Computed values

amorphous Ga-Zn oxide (Ga:Zn = 2:1), O vacancy (charge +1; the missing O was bonded to 2 Ga and 1 Zn; nearest metals Ga at 1.8 Å, Zn at 2.4 Å, Ga at 3.0 Å, Ga at 3.1 Å and Ga at 3.2 Å)
functional: LAK on r2SCAN geometries
remark: not checked against measurements; a learned potential made the glass; this form is never the stable one in HSE06
RMS field spread σ_B of the whole In, Ga and H EPR hyperfine pattern about its center of gravity: 137.2 mT
square root of the second central moment of the full EPR spectrum due to In, Ga and H hyperfine interactions without the nucleus contributing most: 3.0 mT
PR_spin (fraction of cell, ≈170 atoms): 0.022

amorphous multicomponent oxide with In, Ga and Zn cations in a mole ratio of 3:2:1, interstitial H (charge 0; as H on metal; nearest metals Ga at 1.9 Å, In at 2.4 Å, In at 2.5 Å, In at 2.6 Å and Ga at 2.9 Å)
functional: r²SCAN
remark: not checked against measurements; a learned potential made the glass; this form is never the stable one in HSE06
RMS field spread σ_B of the whole In, Ga and H EPR hyperfine pattern about its center of gravity: 29.0 mT
square root of the second central moment of the full EPR spectrum due to In, Ga and H hyperfine interactions without the nucleus contributing most: 22.0 mT
PR_spin (fraction of cell, ≈170 atoms): 0.029

non-crystalline Ga-Zn oxide of metal composition Ga:Zn = 1:5, O vacancy (charge +1; the missing O was bonded to 4 Zn; nearest metals Zn at 1.8 Å, Zn at 2.1 Å, Zn at 2.3 Å, Zn at 2.5 Å and Zn at 3.4 Å)
functional: LAK on r2SCAN geometries
remark: not checked against measurements; a learned potential made the glass; this form is never the stable one in HSE06
RMS field spread σ_B of the whole In, Ga and H EPR hyperfine pattern about its center of gravity: 1.4 mT
square root of the second central moment of the full EPR spectrum due to In, Ga and H hyperfine interactions without the nucleus contributing most: 0.5 mT
PR_spin (fraction of cell, ≈150 atoms): 0.082

amorphous multicomponent oxide with In, Ga and Zn cations in a mole ratio of 1:3:6, O vacancy holding one H (charge 0; as H on metal; the missing O was bonded to 1 Ga and 3 Zn; nearest metals Ga at 1.8 Å, Zn at 1.9 Å, Zn at 2.4 Å, Zn at 2.7 Å and Ga at 2.9 Å)
functional: r²SCAN
remark: not checked against measurements; a learned potential made the glass; it may ionize in a larger cell; this form is never the stable one in HSE06
RMS field spread σ_B of the whole In, Ga and H EPR hyperfine pattern about its center of gravity: 66.3 mT
square root of the second central moment of the full EPR spectrum due to In, Ga and H hyperfine interactions without the nucleus contributing most: 40.7 mT
PR_spin (fraction of cell, ≈150 atoms): 0.063

amorphous Ga-Zn oxide (Ga:Zn = 1:2), O vacancy (charge +1; the missing O was bonded to 1 Ga and 3 Zn; nearest metals Zn at 1.6 Å, Zn at 1.9 Å, Zn at 2.2 Å, Ga at 3.2 Å and Zn at 3.2 Å)
functional: LAK on r2SCAN geometries
remark: not checked against measurements; a learned potential made the glass; this form is never the stable one in HSE06
RMS field spread σ_B of the whole In, Ga and H EPR hyperfine pattern about its center of gravity: 2.8 mT
square root of the second central moment of the full EPR spectrum due to In, Ga and H hyperfine interactions without the nucleus contributing most: 1.1 mT
PR_spin (fraction of cell, ≈160 atoms): 0.064

a-InGaZnO4 at a low density of 5.53 g/cm³, O vacancy (charge +1; the missing O was bonded to 2 In, 1 Ga and 1 Zn; nearest metals Ga at 1.7 Å, Zn at 2.0 Å, In at 2.5 Å, In at 2.9 Å and Ga at 3.2 Å)
functional: LAK on r2SCAN geometries
remark: not checked against measurements; a learned potential made the glass; this form is never the stable one in HSE06
RMS field spread σ_B of the whole In, Ga and H EPR hyperfine pattern about its center of gravity: 56.1 mT
square root of the second central moment of the full EPR spectrum due to In, Ga and H hyperfine interactions without the nucleus contributing most: 10.0 mT
PR_spin (fraction of cell, ≈170 atoms): 0.051

non-crystalline Ga-Zn oxide of metal composition Ga:Zn = 1:1, O vacancy (charge +1; the missing O was bonded to 2 Ga and 1 Zn; nearest metals Ga at 1.8 Å, Zn at 2.2 Å, Ga at 2.9 Å, Zn at 2.9 Å and Ga at 3.2 Å)
functional: HSE06 on r2SCAN geometries
remark: not checked against measurements; a learned potential made the glass; this form is never the stable one in HSE06
RMS field spread σ_B of the whole In, Ga and H EPR hyperfine pattern about its center of gravity: 110.1 mT
square root of the second central moment of the full EPR spectrum due to In, Ga and H hyperfine interactions without the nucleus contributing most: 2.0 mT
PR_spin (fraction of cell, ≈160 atoms): 0.024

amorphous In-Zn oxide (In:Zn = 1:5), interstitial H (charge 0; as H on metal; nearest metals Zn at 1.7 Å, Zn at 2.2 Å, Zn at 2.6 Å, In at 2.6 Å and Zn at 2.6 Å)
functional: LAK on r2SCAN geometries
remark: not checked against measurements; a learned potential made the glass; this form is never the stable one in HSE06
RMS field spread σ_B of the whole In, Ga and H EPR hyperfine pattern about its center of gravity: 18.7 mT
square root of the second central moment of the full EPR spectrum due to In, Ga and H hyperfine interactions without the nucleus contributing most: 9.4 mT
PR_spin (fraction of cell, ≈150 atoms): 0.046

non-crystalline In-Ga oxide of metal composition In:Ga = 1:2, O vacancy (charge +1; the missing O was bonded to 3 Ga; nearest metals Ga at 1.6 Å, Ga at 1.9 Å, Ga at 2.2 Å, In at 3.2 Å and Ga at 3.7 Å)
functional: HSE06 on r2SCAN geometries
remark: not checked against measurements; a learned potential made the glass; this form is never the stable one in HSE06
RMS field spread σ_B of the whole In, Ga and H EPR hyperfine pattern about its center of gravity: 69.4 mT
square root of the second central moment of the full EPR spectrum due to In, Ga and H hyperfine interactions without the nucleus contributing most: 33.0 mT
PR_spin (fraction of cell, ≈180 atoms): 0.039

amorphous multicomponent oxide with In, Ga and Zn cations in a mole ratio of 1:3:2, O vacancy holding one H (charge 0; as H on metal; the missing O was bonded to 1 In, 1 Ga and 1 Zn; nearest metals Zn at 1.9 Å, In at 2.2 Å, Ga at 2.9 Å, Zn at 3.3 Å and Zn at 3.7 Å)
functional: LAK on r2SCAN geometries
remark: not checked against measurements; a learned potential made the glass; this form is never the stable one in HSE06
RMS field spread σ_B of the whole In, Ga and H EPR hyperfine pattern about its center of gravity: 274.1 mT
square root of the second central moment of the full EPR spectrum due to In, Ga and H hyperfine interactions without the nucleus contributing most: 21.5 mT
PR_spin (fraction of cell, ≈170 atoms): 0.052

non-crystalline In-Zn oxide of metal composition In:Zn = 1:3, O vacancy (charge +1; the missing O was bonded to 2 In and 1 Zn; nearest metals Zn at 1.8 Å, In at 2.2 Å, In at 2.3 Å, Zn at 3.2 Å and Zn at 3.3 Å)
functional: r²SCAN
remark: not checked against measurements; a learned potential made the glass; it may ionize in a larger cell; this form is never the stable one in HSE06
RMS field spread σ_B of the whole In, Ga and H EPR hyperfine pattern about its center of gravity: 356.2 mT
square root of the second central moment of the full EPR spectrum due to In, Ga and H hyperfine interactions without the nucleus contributing most: 28.0 mT
PR_spin (fraction of cell, ≈150 atoms): 0.063

In2O3 in the amorphous state, O vacancy (charge +1; the missing O was bonded to 4 In; nearest metals In at 2.0 Å, In at 2.2 Å, In at 2.3 Å, In at 2.7 Å and In at 3.4 Å)
functional: HSE06 on r2SCAN geometries
remark: not checked against measurements; a learned potential made the glass; it may ionize in a larger cell; this form is never the stable one in HSE06
RMS field spread σ_B of the whole In, Ga and H EPR hyperfine pattern about its center of gravity: 216.1 mT
square root of the second central moment of the full EPR spectrum due to In, Ga and H hyperfine interactions without the nucleus contributing most: 98.8 mT
PR_spin (fraction of cell, ≈180 atoms): 0.072

amorphous multicomponent oxide with In, Ga and Zn cations in a mole ratio of 2:1:3, O vacancy (charge +1; the missing O was bonded to 2 In and 2 Zn; nearest metals Zn at 2.0 Å, In at 2.0 Å, In at 2.4 Å, Zn at 2.8 Å and In at 3.4 Å)
functional: r²SCAN
remark: not checked against measurements; a learned potential made the glass; it may ionize in a larger cell; this form is never the stable one in HSE06
RMS field spread σ_B of the whole In, Ga and H EPR hyperfine pattern about its center of gravity: 421.2 mT
square root of the second central moment of the full EPR spectrum due to In, Ga and H hyperfine interactions without the nucleus contributing most: 21.6 mT
PR_spin (fraction of cell, ≈160 atoms): 0.050

amorphous multicomponent oxide with In, Ga and Zn cations in a mole ratio of 4:2:3, interstitial H (charge 0; as H on metal; nearest metals In at 2.0 Å, In at 2.2 Å, Ga at 2.3 Å, In at 2.5 Å and In at 3.3 Å)
functional: r²SCAN
remark: not checked against measurements; a learned potential made the glass; this form is never the stable one in HSE06
RMS field spread σ_B of the whole In, Ga and H EPR hyperfine pattern about its center of gravity: 25.8 mT
square root of the second central moment of the full EPR spectrum due to In, Ga and H hyperfine interactions without the nucleus contributing most: 19.6 mT
PR_spin (fraction of cell, ≈170 atoms): 0.035

amorphous In-Ga-Zn oxide (In:Ga:Zn = 5:1:3), O vacancy holding one H (charge 0; as H on metal; the missing O was bonded to 2 In, 1 Ga and 1 Zn; nearest metals In at 2.0 Å, In at 2.0 Å, In at 2.6 Å, In at 3.3 Å and Ga at 3.5 Å)
functional: HSE06 on r2SCAN geometries
remark: not checked against measurements; a learned potential made the glass; the structure isn't a minimum in HSE06; it may ionize in a larger cell; this form is never the stable one in HSE06
RMS field spread σ_B of the whole In, Ga and H EPR hyperfine pattern about its center of gravity: 338.9 mT
square root of the second central moment of the full EPR spectrum due to In, Ga and H hyperfine interactions without the nucleus contributing most: 105.9 mT
PR_spin (fraction of cell, ≈170 atoms): 0.055

non-crystalline In-Zn oxide of metal composition In:Zn = 1:2, O vacancy holding two H (charge +1; as two H on metals; the missing O was bonded to 2 In and 2 Zn; nearest metals Zn at 1.9 Å, In at 2.1 Å, In at 2.3 Å, Zn at 3.0 Å and Zn at 3.4 Å)
functional: HSE06 on r2SCAN geometries
remark: not checked against measurements; a learned potential made the glass; this form is never the stable one in HSE06
RMS field spread σ_B of the whole In, Ga and H EPR hyperfine pattern about its center of gravity: 17.3 mT
square root of the second central moment of the full EPR spectrum due to In, Ga and H hyperfine interactions without the nucleus contributing most: 7.3 mT
PR_spin (fraction of cell, ≈160 atoms): 0.045

amorphous multicomponent oxide with In, Ga and Zn cations in a mole ratio of 1:1:4, O vacancy (charge +1; the missing O was bonded to 1 In and 3 Zn; nearest metals Zn at 1.7 Å, Zn at 1.9 Å, In at 2.1 Å, Zn at 2.5 Å and Ga at 3.6 Å)
functional: HSE06 on r2SCAN geometries
remark: not checked against measurements; a learned potential made the glass; it may ionize in a larger cell; this form is never the stable one in HSE06
RMS field spread σ_B of the whole In, Ga and H EPR hyperfine pattern about its center of gravity: 44.1 mT
square root of the second central moment of the full EPR spectrum due to In, Ga and H hyperfine interactions without the nucleus contributing most: 3.9 mT
PR_spin (fraction of cell, ≈160 atoms): 0.075

amorphous In-Ga-Zn oxide (In:Ga:Zn = 2:3:1), O vacancy (charge +1; the missing O was bonded to 2 In and 2 Ga; nearest metals Ga at 1.8 Å, Ga at 2.1 Å, In at 2.2 Å, In at 2.5 Å and Zn at 3.3 Å)
functional: LAK on r2SCAN geometries
remark: not checked against measurements; a learned potential made the glass; this form is never the stable one in HSE06
RMS field spread σ_B of the whole In, Ga and H EPR hyperfine pattern about its center of gravity: 98.7 mT
square root of the second central moment of the full EPR spectrum due to In, Ga and H hyperfine interactions without the nucleus contributing most: 23.2 mT
PR_spin (fraction of cell, ≈170 atoms): 0.040

non-crystalline In-Zn oxide of metal composition In:Zn = 5:1, O vacancy (charge +1; the missing O was bonded to 3 In; nearest metals In at 1.9 Å, In at 2.0 Å, In at 2.1 Å, In at 3.5 Å and In at 3.8 Å)
functional: LAK on r2SCAN geometries
remark: not checked against measurements; a learned potential made the glass; it may ionize in a larger cell; this form is never the stable one in HSE06
RMS field spread σ_B of the whole In, Ga and H EPR hyperfine pattern about its center of gravity: 170.8 mT
square root of the second central moment of the full EPR spectrum due to In, Ga and H hyperfine interactions without the nucleus contributing most: 106.7 mT
PR_spin (fraction of cell, ≈170 atoms): 0.103

amorphous multicomponent oxide with In, Ga and Zn cations in a mole ratio of 1:2:1, O vacancy holding one H (charge 0; as H on metal; the missing O was bonded to 2 In and 1 Ga; nearest metals Zn at 1.7 Å, Ga at 1.9 Å, In at 2.4 Å, In at 2.5 Å and In at 3.8 Å)
functional: LAK on r2SCAN geometries
remark: not checked against measurements; a learned potential made the glass; it may ionize in a larger cell; this form is never the stable one in HSE06
RMS field spread σ_B of the whole In, Ga and H EPR hyperfine pattern about its center of gravity: 223.2 mT
square root of the second central moment of the full EPR spectrum due to In, Ga and H hyperfine interactions without the nucleus contributing most: 110.3 mT
PR_spin (fraction of cell, ≈170 atoms): 0.038

Ga2O3 in the amorphous state, O vacancy (charge +1; the missing O was bonded to 3 Ga; nearest metals Ga at 1.7 Å, Ga at 1.7 Å, Ga at 1.8 Å, Ga at 3.7 Å and Ga at 3.7 Å)
functional: r²SCAN
remark: not checked against measurements; a learned potential made the glass; this form is never the stable one in HSE06
RMS field spread σ_B of the whole In, Ga and H EPR hyperfine pattern about its center of gravity: 73.8 mT
square root of the second central moment of the full EPR spectrum due to In, Ga and H hyperfine interactions without the nucleus contributing most: 45.0 mT
PR_spin (fraction of cell, ≈180 atoms): 0.045

amorphous multicomponent oxide with In, Ga and Zn cations in a mole ratio of 3:1:1, O vacancy (charge +1; the missing O was bonded to 3 In; nearest metals In at 1.9 Å, In at 2.1 Å, In at 2.7 Å, Zn at 3.2 Å and In at 3.6 Å)
functional: r²SCAN
remark: not checked against measurements; a learned potential made the glass; this form is never the stable one in HSE06
RMS field spread σ_B of the whole In, Ga and H EPR hyperfine pattern about its center of gravity: 263.5 mT
square root of the second central moment of the full EPR spectrum due to In, Ga and H hyperfine interactions without the nucleus contributing most: 156.0 mT
PR_spin (fraction of cell, ≈170 atoms): 0.055

amorphous In-Zn oxide (In:Zn = 2:1), O vacancy holding one H (charge 0; as H on metal; the missing O was bonded to 3 In; nearest metals In at 2.0 Å, In at 2.0 Å, In at 2.7 Å, In at 3.4 Å and In at 3.5 Å)
functional: LAK on r2SCAN geometries
remark: not checked against measurements; a learned potential made the glass; it may ionize in a larger cell; this form is never the stable one in HSE06
RMS field spread σ_B of the whole In, Ga and H EPR hyperfine pattern about its center of gravity: 268.1 mT
square root of the second central moment of the full EPR spectrum due to In, Ga and H hyperfine interactions without the nucleus contributing most: 63.3 mT
PR_spin (fraction of cell, ≈170 atoms): 0.052

amorphous multicomponent oxide with In, Ga and Zn cations in a mole ratio of 2:1:1, O vacancy (charge +1; the missing O was bonded to 3 In and 1 Zn; nearest metals Zn at 1.9 Å, In at 2.0 Å, In at 2.4 Å, In at 2.7 Å and Zn at 3.5 Å)
functional: LAK on r2SCAN geometries
remark: not checked against measurements; a learned potential made the glass; this form is never the stable one in HSE06
RMS field spread σ_B of the whole In, Ga and H EPR hyperfine pattern about its center of gravity: 213.7 mT
square root of the second central moment of the full EPR spectrum due to In, Ga and H hyperfine interactions without the nucleus contributing most: 8.4 mT
PR_spin (fraction of cell, ≈170 atoms): 0.057